fluorinated monoclinic HfO2(001) with 7.6 bridging F per nm², then modified by replacing O with 2 F at 5.7 per nm², recoil ejection of F from the surface, 16.62 eV F recoil perpendicular to and away from the surface, site 2.37 Å below the outermost atom, 3 F–Hf surface bonds, cell area 1.06 nm², 0 K, one run
functional: r2SCAN molecular dynamics
greatest force pulling the F back: 9.78 eV/Å
rise of the F at the greatest force: 1.43 Å
angle of its flight from the normal (as the F comes clear): 45 degrees
kinetic energy of its lateral motion (as the F comes clear): 1.52 eV
kinetic energy of the slab (as the F comes clear): 3.77 eV
largest displacement in the slab (as the F comes clear): 2.07 Å